At the DFT (r2SCAN) level, Ca₄SeSF₄ (Cmmm, orthorhombic) shows a directionally averaged hole effective mass (harmonic mean) of 0.806 m_e, a highest Γ-point phonon frequency of the simulation cell of 410.0 cm⁻¹ and an energy relative to the composition-weighted average of Ca₂SeF₂ and Ca₂SF₂ in their I4/mmm forms of 3.153 meV atom⁻¹.

At the optB86b-vdW level, K2CdSnS3Se (Cm) (remark: doubtful) shows a directionally averaged hole effective mass (harmonic mean) of 1.589 m_e.

According to DFT (r2SCAN), Hg₂Cu₄SiGeS₈ (Pm, monoclinic) has a directionally averaged hole effective mass (harmonic mean) of 0.449 m_e, a highest Γ-point phonon frequency of the simulation cell of 501.0 cm⁻¹ and an energy relative to the composition-weighted average of Cu₂HgSiS₄ and Cu₂HgGeS₄ in their Pmn21 forms of 0.708 meV atom⁻¹.

According to DFT (r2SCAN), AgSrAsO₄ (Cmcm, orthorhombic) has a directionally averaged hole effective mass (harmonic mean) of 1.482 m_e.